Computed values

Formula & Symmetry & Method & Elastic stiffness coefficient c$_{11}$ [GPa] & Elastic stiffness coefficient c$_{12}$ [GPa] & Elastic stiffness coefficient c$_{44}$ [GPa] \\
\hline
AuSb2 & Fm-3m & MACE-MPA-0 (machine-learned potential) & 83.80 & 68.17 & -8.66 \\